antipolar Pbca HfO<sub>2</sub> co-doped with 6.25% La and 6.25% Al on the cation sublattice and charge-compensated by 3.12% vacancies on the O sublattice (fully relaxed Hf<sub>28</sub>La<sub>2</sub>Al<sub>2</sub>O<sub>62</sub> supercell, one special quasi-random structure) was studied in HSE06 on r2SCAN+rVV10 geometries (remark: not checked against measurements; the polar phase is strongly distorted), where its ΔE relative to the polar Pca2_1 phase equals 0.2 meV per formula unit.

Within r2SCAN, an O atom (bonded to 2 In and 1 Ga at 1.90 to 2.14 Å) in amorphous In-Ga-Zn oxide (In:Ga:Zn = 1:3:2) (defect-free, quenched sample 2) (remark: such values missed their lab check; a learned potential made the glass) is found to have a ¹⁷O NMR quadrupolar coupling parameter C_Q of 5.86 MHz and an electric-field-gradient (EFG) asymmetry η of 0.40.